Computed values

Within r2SCAN+U, the (01-12) surface of FeIn(BO3)2 (R-3) is found to have a surface energy of 1.1 J/m2.
Within DFT (r2SCAN), a (001)-oriented surface of Pd5GeSb (#123) is found to have a surface energy of 1.3 J/m2.
Within DFT (r2SCAN), a (100)-oriented surface of η-Zr4Pd2O is found to have a surface energy of 1.9 J/m2.
Within DFT (r2SCAN), a (112)-oriented surface of CuAu-ordered Ga0.5Al0.5As is found to have a surface energy of 0.8 J/m2.
Within DFT (r2SCAN), a (211)-oriented surface of D8m pentamolybdenum trisilicide is found to have a surface energy of 2.5 J/m2.
Within DFT (r2SCAN), a (100)-oriented surface of Y6Te2S (#14) is found to have a surface energy of 0.9 J/m2.
The (0001) surface of La6MoO12 (R-3) was studied in DFT (r2SCAN), where its surface energy equals 0.7 J/m2.
A (01-15)-oriented surface of Zn2Fe3CrO8 (#166) was studied in r2SCAN+U, where its surface energy equals 1.5 J/m2.
A (20-21)-oriented surface of CaCu5-type YCu5 was studied in DFT (r2SCAN), where its surface energy equals 1.6 J/m2.
Within DFT (r2SCAN), a (103)-oriented surface of Hf2NbAl (#123) is found to have a surface energy of 2.1 J/m2.
A (114)-oriented surface of Pd2Ge (#62) was studied in DFT (r2SCAN), where its surface energy equals 1.2 J/m2.
Within DFT (r2SCAN), a (010)-oriented surface of β-dicalcium silicate (#14) is found to have a surface energy of 1.0 J/m2.
Within r2SCAN+rVV10, the (100) surface of Cd2ZnSe2S (Imm2) is found to have a surface energy of 0.5 J/m2.
A (001)-oriented surface of SiAsSe (#52) was studied in r2SCAN+rVV10, where its surface energy equals 0.1 J/m2.
Within r2SCAN+rVV10, the (110) surface of Ba2Ag2Sn (C2/c) is found to have a surface energy of 0.7 J/m2.
Within DFT (r2SCAN), a (20-21)-oriented surface of Ta2MnFe3 (#194) is found to have a surface energy of 2.8 J/m2.
Within DFT (r2SCAN), a (010)-oriented surface of lanthanum monogermanide (#63) is found to have a surface energy of 0.7 J/m2.
A (10-12)-oriented surface of ScZr2N3 (#164) was studied in DFT (r2SCAN), where its surface energy equals 1.6 J/m2.
Within DFT (r2SCAN), the (01-15) surface of Ca3PbSe4 (R-3m) is found to have a surface energy of 0.5 J/m2.
Within DFT (PBEsol), a (103)-oriented surface of YCu2Ge2 (#139) is found to have a surface energy of 1.1 J/m2.
Within r2SCAN+rVV10, the (10-10) surface of Hg5Te4S (P3m1) is found to have a surface energy of 0.2 J/m2.
Within DFT (r2SCAN), the (11-23) surface of MoCo3 (P-6m2) is found to have a surface energy of 2.1 J/m2.
The (001) surface of ScAsS (P4/nmm) was studied in DFT (r2SCAN), where its surface energy equals 0.6 J/m2.
The (101) surface of Gd3GaO (Pnma) was studied in DFT (r2SCAN), where its surface energy equals 1.1 J/m2.
A (10-10)-oriented surface of CuSb (#194) was studied in r2SCAN+rVV10, where its surface energy equals 0.7 J/m2.
The (110) surface of Sc4MgIn3 (I4/mmm) was studied in r2SCAN+rVV10, where its surface energy equals 1.3 J/m2.
A (123)-oriented surface of scheelite-type gadolinium vanadate was studied in DFT (r2SCAN), where its surface energy equals 1.1 J/m2.
A (110)-oriented surface of AcFeO3 (#221) was studied in r2SCAN+U, where its surface energy equals 1.2 J/m2.
A (211)-oriented surface of cubic antiperovskite Ca3PN was studied in DFT (r2SCAN), where its surface energy equals 1.1 J/m2.
The (011) surface of Ba3TiTa4O15 (Pc) was studied in DFT (r2SCAN), where its surface energy equals 1.2 J/m2.
Within DFT (r2SCAN), a (2-1-12)-oriented surface of LaMnSbO6 (#149) is found to have a surface energy of 1.2 J/m2.
The (21-31) surface of CaZn5 (P6/mmm) was studied in DFT (r2SCAN), where its surface energy equals 1.1 J/m2.